MoReS2Se2 (Pm) | TASK | D(E) averaged from about 0.2 eV below to about 0.2 eV above EF: 0.485 states/eV per atom
ScIrCoIn (F-43m), (110) surface, 8.9 Å film | OFR2 | D(E) averaged from about 0.2 eV below to about 0.2 eV above EF: 0.777 states/eV per atom
MoO2, (110)-oriented slab, approximately 10 Å thick, with S on the outermost O sites | HISS | D(E) averaged from about 0.2 eV below to about 0.2 eV above EF: 0.312 states/eV per atom
Sc2CoSi2(100) surface (P4/mbm), t_film = 12.2 Å | r²SCAN-L | D(E) averaged from about 0.2 eV below to about 0.2 eV above EF: 0.722 states/eV per atom
ZrRh5Al4, (101)-oriented slab, with a thickness of about 9 Å, orientation given in the ordered crystal's own axes | r²SCAN | D(E) averaged from about 0.2 eV below to about 0.2 eV above EF: 0.391 states/eV per atom
Ti2RuSi2, (100)-oriented slab, with a thickness of about 9 Å, orientation given in the ordered crystal's own axes | rev-vdW-DF2 | D(E) averaged from about 0.2 eV below to about 0.2 eV above EF: 0.710 states/eV per atom
CaHg2 (P6/mmm), (11-20) surface, 7.3 Å film | HSE (remark: doubtful) | D(E) averaged from about 0.2 eV below to about 0.2 eV above EF: 0.616 states/eV per atom
MgSc5Ir4(101) surface (P4/mmm), t_film = 12.3 Å | r²SCAN | D(E) averaged from about 0.2 eV below to about 0.2 eV above EF: 0.496 states/eV per atom
NbRu2Al(110) surface (P4/mmm), t_film = 6.5 Å | r²SCAN+rVV10 | D(E) averaged from about 0.2 eV below to about 0.2 eV above EF: 0.707 states/eV per atom
YNi2Al2(100) surface (I4/mmm), t_film = 5.9 Å | GGA-PBEsol | D(E) averaged from about 0.2 eV below to about 0.2 eV above EF: 0.673 states/eV per atom
MgW4Ir5 (P4/mmm) | HSE | D(E) averaged from about 0.2 eV below to about 0.2 eV above EF: 0.363 states/eV per atom
Sc6BiSe3(100) surface (P21/m), t_film = 10.0 Å | HSE | D(E) averaged from about 0.2 eV below to about 0.2 eV above EF: 0.484 states/eV per atom
Pd6Ge2S (P-62m) | GGA-PBEsol | D(E) averaged from about 0.2 eV below to about 0.2 eV above EF: 0.329 states/eV per atom
tetragonal CsO2 | GGA-PBEsol | D(E) averaged from about 0.2 eV below to about 0.2 eV above EF: 2.181 states/eV per atom | avg. Fermi velocity vF: 1.022 10⁵ m/s
SrNi2Ga2 (Fddd) | r²SCAN | D(E) averaged from about 0.2 eV below to about 0.2 eV above EF: 0.560 states/eV per atom
SrRuIrSi2(100) surface (I-4m2), t_film = 12.5 Å | r²SCAN | D(E) averaged from about 0.2 eV below to about 0.2 eV above EF: 0.464 states/eV per atom
NbRu5Al4(110) surface (P4/mmm), t_film = 4.3 Å | HSEsol+SOC | D(E) averaged from about 0.2 eV below to about 0.2 eV above EF: 0.668 states/eV per atom
Sc5Ru4In(101) surface (P4/mmm), t_film = 6.3 Å | HSE (remark: doubtful) | D(E) averaged from about 0.2 eV below to about 0.2 eV above EF: 0.445 states/eV per atom
Ba2Pt3 (Cmce), (110) surface, 9.7 Å film | BEEF-vdW | D(E) averaged from about 0.2 eV below to about 0.2 eV above EF: 0.400 states/eV per atom
Hf2Co3Ge, (10-10)-oriented slab, about 9 Å thick, orientation given in the ordered crystal's axes, with nickel in place of the outermost cobalt | HISS | D(E) averaged from about 0.2 eV below to about 0.2 eV above EF: 0.595 states/eV per atom
Be2Hf (P6/mmm), (11-20) surface, 3.8 Å film | HSE | D(E) averaged from about 0.2 eV below to about 0.2 eV above EF: 0.602 states/eV per atom
AgCu2 (I4/mmm), (110) surface, 9.6 Å film | BEEF-vdW | D(E) averaged from about 0.2 eV below to about 0.2 eV above EF: 0.248 states/eV per atom
NbGe (P213) | OFR2 | D(E) averaged from about 0.2 eV below to about 0.2 eV above EF: 0.484 states/eV per atom
Mg3Gd(110) surface (Fm-3m), t_film = 7.7 Å | HSE (remark: not the ground state; doubtful) | D(E) averaged from about 0.2 eV below to about 0.2 eV above EF: 0.549 states/eV per atom
BaCa4Zn(110) surface (P4/mmm), t_film = 5.4 Å | HSE (remark: doubtful) | D(E) averaged from about 0.2 eV below to about 0.2 eV above EF: 0.985 states/eV per atom
Y4CuIn (P21/m), (110) surface, 8.3 Å film | r²SCAN+SOC | D(E) averaged from about 0.2 eV below to about 0.2 eV above EF: 0.905 states/eV per atom
ordered Hf0.8Ti0.2N (I4/m) | MS1 | D(E) averaged from about 0.2 eV below to about 0.2 eV above EF: 0.354 states/eV per atom
Ge3Si2C(11-20) surface (P3m1), t_film = 7.4 Å | GGA-PBEsol | D(E) averaged from about 0.2 eV below to about 0.2 eV above EF: 0.244 states/eV per atom
CoAuCu4Sn6(10-10) surface (P-3m1), t_film = 3.5 Å | r²SCAN | D(E) averaged from about 0.2 eV below to about 0.2 eV above EF: 0.458 states/eV per atom | spin polarization near the Fermi level: -9.74 %
δ-Pd2Al3(11-20) surface (P-3m1), t_film = 6.3 Å | r²SCAN+D3(BJ) (remark: doubtful: the k-mesh, or the interpolation on it, may be too coarse) | D(E) averaged from about 0.2 eV below to about 0.2 eV above EF: 0.443 states/eV per atom
AuSb(11-20) surface (R-3m), t_film = 8.2 Å | MVS | D(E) averaged from about 0.2 eV below to about 0.2 eV above EF: 0.324 states/eV per atom
Pd2Au2Ag3 (C2/m), (110) surface, 11.0 Å film | r²SCAN | D(E) averaged from about 0.2 eV below to about 0.2 eV above EF: 0.300 states/eV per atom